{"formula": "the gas-phase dissociation RuH(CO)4⁺ → RuH(CO)3 + CO⁺", "xc": "ωB97M-V//ωB97X-D3(BJ)", "remark": "not checked against measurements", "energy of dissociation at 0 K [eV]": 8.71}
{"formula": "gas-phase dissociation SiCl(OH)3⁻ (in loosely held pieces) → SiCl(OH)2 + OH⁻", "xc": "ωB97M-V//ωB97X-D3(BJ)", "remark": "not checked against measurements; the ion is at best metastable", "energy of dissociation at 0 K [eV]": 3.77}
{"formula": "gas-phase dissociation SnMe3(NHMe)⁻ → SnMe2(NHMe) + CH3⁻", "xc": "ωB97M-V//ωB97X-D3(BJ)", "remark": "not checked against measurements; the ion is at best metastable", "energy of dissociation at 0 K [eV]": 2.22}
{"formula": "the gas-phase dissociation IrCp(CO)(NMe3)⁺ → IrCp(CO)⁺ + NMe3", "xc": "ωB97M-V//ωB97X-D3(BJ)", "remark": "not checked against measurements", "energy of dissociation at 0 K [eV]": 2.74}
{"formula": "gas-phase release of a singly charged chlorine cation from MoF2Cl3⁺ to form MoF2Cl2", "xc": "ωB97M-V//ωB97X-D3(BJ)", "remark": "not checked against measurements", "energy of dissociation at 0 K [eV]": 5.57}
{"formula": "gas-phase dissociation n-C3F7OCH3⁻ (in loosely held pieces) → C2F5⁻ + CH3OCF2", "case": "parent molecule: heptafluoropropyl methyl ether", "xc": "ωB97M-V//ωB97X-D3(BJ)", "remark": "not checked against measurements", "energy of dissociation at 0 K [eV]": 2.77}
{"formula": "gas-phase dissociation Ru(dmae)2⁺ → Ru(dmae) + dmae⁺ (rearranged)", "case": "dmae: 2-dimethylaminoethoxo", "xc": "ωB97M-V//ωB97X-D3(BJ)", "remark": "not checked against measurements; a ground state's spin is unsure", "energy of dissociation at 0 K [eV]": 4.07}
{"formula": "loss of a neutral S atom from gaseous OsS⁻ to give Os⁻", "xc": "ωB97M-V//ωB97X-D3(BJ)", "remark": "not checked against measurements; includes a large, rough spin-orbit shift", "energy of dissociation at 0 K [eV]": 5.29}
{"formula": "Mg(SH)⁻ formation by gas-phase elimination of atomic Cl from MgCl(SH)⁻", "xc": "ωB97M-V//ωB97X-D3(BJ)", "remark": "not checked against measurements", "energy of dissociation at 0 K [eV]": 4.24}
{"formula": "Bi(SH)3⁺ → Bi(SH)2⁺ + SH (gas phase)", "xc": "ωB97M-V//ωB97X-D3(BJ)", "remark": "not checked against measurements", "energy of dissociation at 0 K [eV]": 1.06}
{"formula": "gas-phase dissociation GaEt2⁺ → GaEt⁺ + C2H5", "xc": "ωB97M-V//ωB97X-D3(BJ)", "remark": "not checked against measurements", "energy of dissociation at 0 K [eV]": 2.82}
{"formula": "Au(PF3)⁻ formation by gas-phase elimination of atomic Cl from AuCl(PF3)⁻", "xc": "ωB97M-V//ωB97X-D3(BJ)", "remark": "not checked against measurements", "energy of dissociation at 0 K [eV]": 3.60}
{"formula": "gas-phase dissociation SnCl4(NHMe2)⁺ (in loosely held pieces) → SnCl3(NHMe2) + Cl⁺", "xc": "ωB97M-V//ωB97X-D3(BJ)", "remark": "not checked against measurements", "energy of dissociation at 0 K [eV]": 7.74}
{"formula": "the gas-phase dissociation Zn(NCO)2⁺ → Zn(NCO)⁺ + NCO", "xc": "ωB97M-V//ωB97X-D3(BJ)", "remark": "not checked against measurements", "energy of dissociation at 0 K [eV]": 2.43}
{"formula": "the gas-phase dissociation Te(OMe)2⁻ → Te(OMe) + OCH3⁻", "xc": "ωB97M-V//ωB97X-D3(BJ)", "remark": "not checked against measurements", "energy of dissociation at 0 K [eV]": 1.99}
{"formula": "gas-phase dissociation TaCl5(py)⁺ → TaCl5 + pyridine⁺", "case": "py: pyridine", "xc": "ωB97M-V//ωB97X-D3(BJ)", "remark": "not checked against measurements", "energy of dissociation at 0 K [eV]": 0.96}